According to r2SCAN+U, a (110) slab of Ni5ZrO10B2 (space group Pmc2_1) (remark: may be polar) has a surface energy of 1.21 J/m2.
At the PBEsol level, a (010) slab of Zr3SiO (space group Cmcm) shows a surface energy of 1.70 J/m2.
According to r2SCAN+rVV10, a (100) slab of AuReTa6 (space group Pm-3) has a surface energy of 3.21 J/m2.
At the r2SCAN+rVV10 level, a (112) slab of Sn2AgTe3 (space group Immm) shows a surface energy of 0.46 J/m2.
According to r2SCAN, a (011) slab of Ca7BiZr8B16O48 (space group P-1) has a surface energy of 0.85 J/m2.
At the r2SCAN level, the (312) surface of InAl4Sb5 (space group I-4) shows a surface energy of 0.61 J/m2.
According to r2SCAN, a (11-22) slab of FeMnAs (space group P-62m) has a surface energy of 1.09 J/m2.
According to r2SCAN, the (112) surface of NbReSi (space group Pnma) has a surface energy of 2.16 J/m2.
At the r2SCAN+rVV10 level, the (10-11) surface of AuSiP (space group R3m) (remark: may be polar) shows a surface energy of 1.29 J/m2.
At the r2SCAN level, a (100) slab of SnDy2S5 (space group Pbam) shows a surface energy of 0.33 J/m2.
According to r2SCAN, a (0001) slab of PdCa7F16 (space group R-3m) has a surface energy of 0.43 J/m2.
At the LDA level, the (101) surface of Hf2Si (space group I4/mcm) shows a surface energy of 2.48 J/m2.